| formula | space group | system | method | GGA-PBEsol atomic volume [Å³ per atom] | energy of formation ΔE_f (GGA-PBEsol) [eV atom⁻¹] |
|---|---|---|---|---|---|
| ordered ThTe0.5S0.5 | #194 | compare: mixture | DFT-PBEsol | 26.53 | -1.511 |
| intermetallic CaCuBi | #194 | compare: mixture | DFT-PBEsol | 23.97 | -0.491 |
| AgNOF4 | P21/c | compare: mixture | DFT-PBEsol | 14.60 | -0.864 |
| francium sodium indium chloride Fr2NaInCl6 | #225 | compare: mixture | DFT-PBEsol | 29.50 | -1.701 |